Q: What does r²SCAN+D3(BJ)-ATM give for Y<sub>3</sub>TaPt<sub>12</sub> (space group P4/mmm)?
A: The density of electronic states g(E) within roughly 0.4 eV on either side of the Fermi level is 0.444 states/eV per atom.

Task: estimate the mBEEF result for YCu4AlGa (space group I-4m2).
Answer: density of electronic states g(E) within roughly 0.4 eV on either side of the Fermi level 0.330 states/eV per atom

Q: What does DFT (r2SCAN) give for neutral Ta on the Nb site (Ta<sub>Nb</sub>) (site 1 of 2) in TaNb<sub>4</sub>C<sub>5</sub> (space group R-3m) (40-atom supercell)?
A: The density of electronic states g(E) within roughly 0.4 eV on either side of the Fermi level is 0.342 states/eV per atom.

Q: What does hybrid DFT (HSE06) give for a neutral missing Ge atom (v<sub>Ge</sub>) (site 3 of 3) in CaRhGe<sub>2</sub> (space group C2/m) (32-atom supercell)?
A: The density of electronic states g(E) within roughly 0.4 eV on either side of the Fermi level is 0.398 states/eV per atom.

Q: What does HISS give for a neutral missing Ba atom (v<sub>Ba</sub>) in BaSr<sub>2</sub>Ca<sub>4</sub> (space group P3m1) (28-atom supercell)?
A: The density of electronic states g(E) within roughly 0.4 eV on either side of the Fermi level is 1.004 states/eV per atom.

Task: estimate the r²SCAN+rVV10 result for TiMnFe<sub>4</sub> (space group F-43m) (remark: doubtful).
Answer: density of electronic states g(E) within roughly 0.4 eV on either side of the Fermi level 0.624 states/eV per atom, spin polarization near the Fermi level 1.89 % and maximum site-projected spin moment 3.631 μB

Task: estimate the hybrid DFT (HSE06) result for Ba<sub>2</sub>MgGa<sub>7</sub> (space group P-4m2).
Answer: density of electronic states g(E) within roughly 0.4 eV on either side of the Fermi level 0.247 states/eV per atom

Task: estimate the hybrid DFT (HSE06) result for Mn<sub>3</sub>FeB<sub>4</sub> (space group Pm).
Answer: density of electronic states g(E) within roughly 0.4 eV on either side of the Fermi level 0.239 states/eV per atom, spin polarization near the Fermi level 13.66 % and maximum site-projected spin moment 2.740 μB

Task: estimate the GAM result for P substituting for Te (3-fold site) in Fe3Te4 (space group R-3) (1 in 16).
Answer: density of electronic states g(E) within roughly 0.4 eV on either side of the Fermi level 0.818 states/eV per atom, spin polarization near the Fermi level -22.68 %, total magnetic moment per cell 28.69 μB and maximum site-projected spin moment 2.661 μB

Task: estimate the rMS-RPBEl result for Hf substituting for Zr (Hf<sub>Zr</sub>) (site 1 of 2) in Zr<sub>3</sub>MoRu<sub>2</sub>Si<sub>3</sub> (space group Cm) (1/9 substitution).
Answer: density of electronic states g(E) within roughly 0.4 eV on either side of the Fermi level 0.356 states/eV per atom

Task: estimate the DFT (r2SCAN) result for Fe<sub>2</sub>RhPd (space group P4/mmm).
Answer: density of electronic states g(E) within roughly 0.4 eV on either side of the Fermi level 0.566 states/eV per atom and maximum site-projected spin moment 3.238 μB

Q: What does LAK give for NbSn<sub>2</sub> (space group Fddd)?
A: The density of electronic states g(E) within roughly 0.4 eV on either side of the Fermi level is 0.473 states/eV per atom.

Q: What does SOGGA give for TiCoGe (space group P31m)?
A: The density of electronic states g(E) within roughly 0.4 eV on either side of the Fermi level is 0.780 states/eV per atom, the spin polarization near the Fermi level is 2.36 % and the maximum site-projected spin moment is 0.131 μB.

Q: What does DFT-PBEsol give for N substituting for O (N<sub>O</sub>) (site 4 of 4) in Ba<sub>2</sub>Nb<sub>5</sub>O<sub>9</sub> (space group P4/mmm) (1/18 substitution)?
A: The density of electronic states g(E) within roughly 0.4 eV on either side of the Fermi level is 0.230 states/eV per atom.

Task: estimate the DFT-PBEsol result for Ni substituting for Pt (Ni<sub>Pt</sub>) in Ir<sub>2</sub>Pt (space group I4/mmm) (1/9 substitution).
Answer: density of electronic states g(E) within roughly 0.4 eV on either side of the Fermi level 1.200 states/eV per atom, spin polarization near the Fermi level -0.24 % and maximum site-projected spin moment 0.315 μB

Q: What does hybrid DFT (HSE06) give for Nb substituting for Au (Nb<sub>Au</sub>) (next to 10 Au and 2 Sn) in Au<sub>5</sub>Sn (space group R32) (1/20 substitution)?
A: The density of electronic states g(E) within roughly 0.4 eV on either side of the Fermi level is 0.297 states/eV per atom.

Task: estimate the N12 result for a neutral O interstitial in Sc5Bi4Te (space group I4/m) (30-atom cell).
Answer: density of electronic states g(E) within roughly 0.4 eV on either side of the Fermi level 0.317 states/eV per atom

Q: What does hybrid DFT (HSE06) give for a neutral missing Ti atom (v<sub>Ti</sub>) (next to 6 N) in TiMoCN (space group P-3m1) (32-atom supercell)?
A: The density of electronic states g(E) within roughly 0.4 eV on either side of the Fermi level is 0.328 states/eV per atom.

Q: What does DFT (r2SCAN) give for a substitutional Ta atom (Ta<sub>Nb</sub>) (16-fold site) in Nb (space group P6<sub>3</sub>/mmc) (1/36 substitution)?
A: The density of electronic states g(E) within roughly 0.4 eV on either side of the Fermi level is 0.799 states/eV per atom.

Q: What does SOGGA give for FePtCu (space group Imm2)?
A: The density of electronic states g(E) within roughly 0.4 eV on either side of the Fermi level is 0.637 states/eV per atom, the spin polarization near the Fermi level is -46.78 % and the maximum site-projected spin moment is 2.940 μB.

Task: estimate the HISS result for a neutral missing O atom (v<sub>O</sub>) in Li<sub>3</sub>SrNb<sub>4</sub>O<sub>12</sub> (space group Im-3) (40-atom supercell).
Answer: density of electronic states g(E) within roughly 0.4 eV on either side of the Fermi level 0.146 states/eV per atom

Task: estimate the DFT-PBEsol result for MgLa<sub>2</sub>Zn<sub>3</sub>In<sub>4</sub> (space group C222).
Answer: density of electronic states g(E) within roughly 0.4 eV on either side of the Fermi level 0.360 states/eV per atom

Q: What does DFT (r2SCAN) give for Sc<sub>8</sub>Fe<sub>2</sub>InGa<sub>5</sub> (space group I4/mmm)?
A: The density of electronic states g(E) within roughly 0.4 eV on either side of the Fermi level is 0.406 states/eV per atom.

Task: estimate the BEEF-vdW result for Hf<sub>6</sub>PdCu (space group C2/m).
Answer: density of electronic states g(E) within roughly 0.4 eV on either side of the Fermi level 0.890 states/eV per atom

Task: estimate the hybrid DFT (HSE06) result for Pd substituting for Rh (Pd<sub>Rh</sub>) in Sr<sub>6</sub>Rh<sub>2</sub>Ag (space group P-31m) (25% Pd substitution).
Answer: density of electronic states g(E) within roughly 0.4 eV on either side of the Fermi level 0.490 states/eV per atom

Task: estimate the AM05 result for cubic Ti<sub>2</sub>C.
Answer: density of electronic states g(E) within roughly 0.4 eV on either side of the Fermi level 0.533 states/eV per atom

Task: estimate the hybrid DFT (HSE06) result for Mo substituting for Pt (Mo<sub>Pt</sub>) (next to 3 Pt and 3 Te) in mitrofanovite Pt<sub>3</sub>Te<sub>4</sub> (space group R-3m) (1/12 substitution).
Answer: density of electronic states g(E) within roughly 0.4 eV on either side of the Fermi level 0.266 states/eV per atom

Task: estimate the DFT-PBEsol result for Cd substituting for Zn (site 2 of 3) in Ba2Au3Zn4Sn (space group C222) (1 in 12).
Answer: density of electronic states g(E) within roughly 0.4 eV on either side of the Fermi level 0.500 states/eV per atom

Task: estimate the DFT (LDA) result for a neutral Ti vacancy in Ti3Pd4 (space group R-3) (28-atom cell).
Answer: density of electronic states g(E) within roughly 0.4 eV on either side of the Fermi level 1.112 states/eV per atom

Task: estimate the DFT (r2SCAN) result for S substituting for N in Nb2CN (space group Imm2) (25% S).
Answer: density of electronic states g(E) within roughly 0.4 eV on either side of the Fermi level 0.447 states/eV per atom

Task: estimate the SCAN result for Ge substituting for Al (next to 8 Al and 4 V) in TaVAl6 (space group P4/mmm) (4.17% Ge).
Answer: density of electronic states g(E) within roughly 0.4 eV on either side of the Fermi level 0.244 states/eV per atom

Task: estimate the hybrid DFT (HSE06) result for Ta substituting for Ti (Ta<sub>Ti</sub>) in Zr<sub>3</sub>Ti<sub>3</sub>GeSi<sub>2</sub> (space group P31m) (1/9 substitution).
Answer: density of electronic states g(E) within roughly 0.4 eV on either side of the Fermi level 0.410 states/eV per atom